DFT results

HSE predicts that a vanadium atom occupying a titanium lattice site in anatase TiO2 in I41/amd, tetragonal (charge -1, spin 1, about C2v symmetry, nucleus: Ti with 6 O at 1.88 to 1.99 Å, 3.75 Å from the atom with the most spin, mean of 2 alike) (remark: not checked against measurements) has a quadrupole coupling eQVzz/h of ⁴⁷Ti of -9.83 MHz and a field-gradient asymmetry η of 0.42.